Calculated properties

Within PBEsol, AlInO3 [R3c, no. 161] (-1.5% biaxial (0001) strain at constant perpendicular cell length) (remark: without LO-TO splitting) is found to have an ω_max(Γ) of 707 1/cm. Within PET-OMat-S (machine-learned potential), Ba5Mg [Cmmm, no. 65] (remark: without LO-TO splitting) is found to have an ω_max(Γ) of 117 1/cm. Within PET-MAD-S 1.6 (machine-learned potential), CdHgSTe [P3m1] (+1% biaxial strain in the (11-20) plane) (remark: without LO-TO splitting) is found to have an ω_max(Γ) of 233 1/cm. Be2SSe2Zn [Cmc2_1, no. 36] was studied in PET-MAD-S 1.6 (machine-learned potential) (remark: without LO-TO splitting), where its ω_max(Γ) equals 549 1/cm. Within PBEsol, hcp Cu [P63/mmc] (remark: without LO-TO splitting) is found to have an ω_max(Γ) of 262 1/cm. Ir2Pd3RuSi3 [Amm2, no. 38] was studied in PET-OMat-S (machine-learned potential) (remark: without LO-TO splitting), where its ω_max(Γ) equals 378 1/cm. YCuSTe [P21/c] was studied in PBEsol (remark: without LO-TO splitting), where its ω_max(Γ) equals 308 1/cm. HgGa2O2Se2 [P1] was studied in SevenNet-l3i5 (machine-learned potential) (remark: without LO-TO splitting), where its ω_max(Γ) equals 612 1/cm.